- Rb2MgZn2Se4 [C2/m], (010) surface, 6.0 Å film: HSE06 calculated bandgap 1.5 eV
- Hf2ZrSe6 [C2/m]: r2SCAN+rVV10 calculated bandgap 0.7 eV
- Mg3Y3AgZn2 [P-62m]: LDA calculated bandgap 0.0 eV
- Sr2PdCuAs2 [P-6m2]: HSE06 calculated bandgap 0.0 eV
- VNi3 [Pmmn], (100) slab, 4.0 Å film: HSE12s calculated bandgap 0.0 eV
- Ga2AlPAs2 [Imm2], (010) slab, 11.9 Å film: HSE06 calculated bandgap 1.6 eV
- ZrAgZn2 [Cmcm]: HSE06 calculated bandgap 0.0 eV
- Ti4VGe3 [I4/mcm], (101) surface, 6.6 Å film: HSE12s calculated bandgap 0.0 eV
- YHfP2, (11-20) film, about 8 Å thick (on the ordered crystal's own axes), with Lu for the outermost Y: HSE12s calculated bandgap 0.0 eV
- Ir2Rh [I4_1/amd]: r²SCAN calculated bandgap 0.0 eV
- Zr6Ru5Pd [Immm]: vdW-DF3-opt2 calculated bandgap 0.0 eV
- CsRb2Au3SbAs [R3m]: HSE06 calculated bandgap 1.7 eV
- K3Mg2ZnAs3O12 [C2]: PBEsol calculated bandgap 3.5 eV
- ordered TiSnS0.5Se3.5 [Cm], 2D sheet, 2 layers: LDA calculated bandgap 0.0 eV
- Ti2Mo3Si4 [P21/c]: HSE06 calculated bandgap 0.0 eV
- layered perovskite NaLaTiO4, (100) slab, 9.4 Å film: HSE06 calculated bandgap 4.2 eV
- Cd3STe2 [Imm2], (010) surface, 13.3 Å film: HISS+SOC calculated bandgap 2.1 eV
- NbBSe [R-3m], 2D sheet, 1 layer: MS-PBEl calculated bandgap 0.0 eV
- Hf3Nb3Pd4Al6 [Amm2]: mBEEF calculated bandgap 0.0 eV
- Zr4RhGe [I422], (100) slab, 9.8 Å film: r2SCAN+SOC calculated bandgap 0.0 eV
- Pd5Se [C2/m], (010) surface, 6.5 Å film: PBEsol calculated bandgap 0.0 eV
- Sc3Cu2AgSe6 [P-31m]: HSE06 calculated bandgap 1.2 eV
- Ta3W3Mo2 [Immm], (100) slab, 8.0 Å film: HSE06 calculated bandgap 0.0 eV
- Nb6NiCu [I4/mmm], (100) slab, 11.6 Å film: HSE06 calculated bandgap 0.0 eV
- MgCN2 [Pnma], (010) slab, 8.1 Å film: HSE06 calculated bandgap 4.6 eV
- Hf2NiAg3 [P4mm], (110) slab, 9.7 Å film: HSE06 calculated bandgap 0.0 eV
- TaVB3 [Cmcm]: r²SCAN calculated bandgap 0.0 eV
- Na4LiI5 [Immm]: HSE06 calculated bandgap 4.7 eV
- Ag4Al3 [R3m]: r²SCAN calculated bandgap 0.0 eV
- YAuCuSi2 [I-4m2], (100) slab, 12.1 Å film: HSEsol calculated bandgap 0.0 eV
- Fe4CoPt2Ni [P4mm], (110) surface, 3.8 Å film: HSE06 calculated bandgap 0.0 eV
- SrCaSn [F-43m], (110) slab, 13.6 Å film: PBEsol calculated bandgap 0.3 eV